DFT results

MgFeRhPt in F-43m, (110) surface, 6.4 Å film / DFT-PBEsol / total magnetic moment per atom: 1.00 Bohr magnetons per atom
cubic palladium phosphide sulfide in P2_13, #198, neutral S vacancy, 24-atom simulation cell / SOGGA11 / electronic density of states near the Fermi level (within about 0.4 eV): 0.456 states/eV per atom
tetragonal TaPt2 intermetallic in I4/mmm, #139, (110) surface plane, d_slab = 4.8 Å / DFT-HSE06 (remark: doubtful: it includes the strain energy of another functional's geometry) / E_surf: 1.96 J m-2
monoclinic zirconium(IV) oxide, (110) surface plane, d_slab = 7.3 Å / DFT-r2SCAN / E_surf: 1.40 J m-2 [measured: ZrO2 (monoclinic, P21/c): mean surface energy = 1.9 J/m² (surface enthalpy, derived from calorimetric data)]